Simulation summary

- ordered Sc0.5Ga0.5N (P3m1): PBEsol c33 196.0 GPa, c44 53.10 GPa, Hill-averaged Poisson ratio 0.336, polycrystalline longitudinal elastic wave velocity v_l 7.109 km s⁻¹, transverse wave speed c_T in a polycrystalline solid 3.535 km s⁻¹, θ_D from elastic constants 505.1 K